{"formula": "vanadyl trifluoride (VOF₃)", "sg": "P2₁/c", "xc": "r2SCAN+rVV10", "ratio of bulk modulus to shear modulus": 1.42, "longitudinal acoustic velocity [km s⁻¹]": 3.53, "sound velocity v_T (shear mode) [km s⁻¹]": 2.13, "mean sound velocity v_m [km s⁻¹]": 2.35, "Debye temperature θ_D [K]": 301, "κ_min [W/mK]": 0.80}
{"formula": "CsKV2Cl8", "sg": "R-3", "xc": "r2SCAN+U+rVV10", "effective density of states in the valence band at room temperature [cm⁻³]": 7.7e+20, "E(VB) − E(VB−1) in the spin channel of the valence-band maximum [eV]": 0.00, "absolute VBM↑–VBM↓ separation [eV]": 1.74}